First-principles data

Within DFT (PBEsol), diffusion of the substitutional P–Al-vacancy pair along the Σ3 (112)[1-10] STGB of CsCl-type RhAl (remark: not checked against measurements) is found to have a segregation energy from the same defect in bulk RhAl (negative if bound) of -0.25 eV.